First-principles data

TaAs2(100) on a Ta2Ni(110) substrate, coincidence cell 4
functional: r2SCAN+rVV10
work of separation W_sep: 4.18 J/m2
minimum interfacial distance: 2.46 angstrom
contact potential difference: 0.965 eV